Calculated properties

Ti2ZrHfO8 (Cm) / DFT (PBEsol) / mixing enthalpy with respect to C2/m ZrTiO4 and C2/m HfTiO4 0.339 meV/atom